Simulation summary

zinc-blende SnC(110) surface (7.1 Å film, hydrogen-capped) was studied in PBE0@PBE, where its theoretical smallest direct gap equals 3.637 eV.
Within rev-vdW-DF2, an isolated sheet of CdSnI3Br [Cm, monoclinic] (1 layer) (remark: doubtful) is found to have an electron affinity of 4.24 eV.
Within PBE, bcc Fe(001) surface [Im-3m, cubic] (14.2 Å film) is found to have a density of states within about 0.2 eV of the Fermi level of 1.106 states/eV per atom, a spin polarisation near the Fermi level of -2.58 % and a largest spin moment on one atom of 2.943 μB.
Within PBE+D3(BJ), a neutral Sb-on-S antisite in Sb2SSeI2 [Pmn21, orthorhombic] (24-atom cell) is found to have a mean outward shift of the defect site's first shell of neighbours of 0.085 Å and a largest shift of a host atom of 0.212 Å.
HfP(001) surface [Fm-3m, cubic] (10.5 Å film) was studied in PBEsol, where its work function equals 3.75 eV.
Within LDA, LuCoTeSe [P3m1, trigonal] is found to have a density of states within about 0.2 eV of the Fermi level of 0.713 states/eV per atom and a mean Fermi velocity of 3.331 10⁵ m/s.
GeScInSe4 [I-4m2, tetragonal] was studied in r2SCAN, where its density of states within about 0.4 eV of the Fermi level equals 0.172 states/eV per atom.
Within PBEsol, S on the N site in CrMo3C2N2 [P-3m1, trigonal] (1 in 8) (remark: doubtful) is found to have a substitution energy of 1.90 eV.
La2LuScO6 [R3] was studied in PBEsol, where its electron effective mass equals 0.67 m_e.
La2ScS3 [Immm, orthorhombic] was studied in PBEsol, where its volume equals 22.0 Å³/atom.
Rb2Pd3Se4(010) surface [Fddd, orthorhombic] (11.1 Å film) was studied in PBE, where its work function equals 4.07 eV.
Within PBE, HfNbC2 [P4/mmm, tetragonal] is found to have a density of states within about 0.2 eV of the Fermi level of 0.303 states/eV per atom and a mean Fermi velocity of 6.949 10⁵ m/s.
Within PBEsol, Na4ZnCdS4 [I222] is found to have a hole mass (harmonic mean over directions) of 0.783 m_e, a shear modulus (Hill average) of 11.99 GPa, a Young's modulus (Hill average) of 31.80 GPa, a highest zone-centre vibration of the computed cell of 301.8 cm⁻¹, a Poisson's ratio (Hill average) of 0.326 and a longitudinal speed of sound in a polycrystal of 3.944 km/s.
In3Cu5O4(100) surface [P2, monoclinic] (4.5 Å film) was studied in PBE, where its mean distance to the nearest neighbour equals 1.940 Å, its distance between the film's outermost nuclei equals 4.469 Å and its shortest distance between two atoms equals 1.841 Å.
The (11-20) surface of SiGe [R-3m] (5.9 Å film, hydrogen-capped) was studied in HSE06@PBE, where its theoretical band gap equals 2.13 eV. In the lab, Si0.5Ge0.5 (alloy, amorphous) shows an optical gap of 1.45 eV (film, hydrogenated a-Si,Ge:H, about 50 at.% Ge, glow discharge, Tauc plot).
Within RPBE, Ga2Al2P3As(010) surface [Cm, monoclinic] (9.8 Å film) (remark: doubtful: it includes the strain energy of another functional's geometry) is found to have a surface energy of 0.57 J/m2.
Within PET-OMat-S (machine-learned potential), La4Au2CuAgAl12 [I4mm, tetragonal] is found to have a formation energy of -0.57 eV/atom.
TaMoN2(10-10) surface [P-3m1, trigonal] (10.0 Å film) was studied in PBE, where its density of states within about 0.2 eV of the Fermi level equals 0.417 states/eV per atom.
Within PET-OMAD-S (machine-learned potential), Ga2Al3P3As2 [Cm, monoclinic] is found to have a lowest optical phonon at the zone centre (negative if imaginary) of 71.69 cm⁻¹.
Within PBEsol, Si on the Al site (site 3 of 3) in GaAl5N6 [R3, rhombohedral] (1 in 20) (remark: doubtful: it includes the strain energy of another functional's geometry) is found to have a substitution energy of 2.66 eV.
Within LDA, VAg3 [Pm-3m, cubic] is found to have a density of states within about 0.2 eV of the Fermi level of 0.740 states/eV per atom, a mean Fermi velocity of 3.311 10⁵ m/s, a spin polarisation near the Fermi level of 38.37 % and a largest spin moment on one atom of 2.814 μB.
Within PBEsol, ScAlTaNbO8 [P2, monoclinic] is found to have a formation energy of -3.08 eV/atom.
Within PBE, Cu substituting for Co in delafossite PdCoO2 [R-3m] (1 in 7) is found to have a density of states within about 0.4 eV of the Fermi level of 0.444 states/eV per atom, a spin polarisation near the Fermi level of -10.73 %, a net spin moment of the cell of 1.503 μB and a largest spin moment on one atom of 0.662 μB.
Sb on the Se site (site 1 of 3) in SnSSe [Cm, monoclinic] (1 in 9) was studied in PBE+D3(BJ), where its lattice constant a equals 13.38 Å, its lattice constant b equals 3.769 Å, its lattice constant c equals 8.674 Å, its mean distance from the doped site to its 3 nearest neighbours equals 2.930 Å and its change in volume per atom equals -0.672 %.